| formula | system | theory | remark | transition level above valence band of Si0.25Ge0.75 (0/-2) [eV] |
|---|---|---|---|---|
| V_Si near the interface of SiO2 on strain-relaxed Si0.25Ge0.75(001) | interface 1, depth 0.2 Å into a-SiO2, CN(O) = 2, CN(Si) = 2 | HISS | one site in one model; the defect moves or rebonds away from this site; includes a wider rearrangement of the stack; not converged with the cell's size; the same calculation in HSE06 missed its lab check | 0.91 |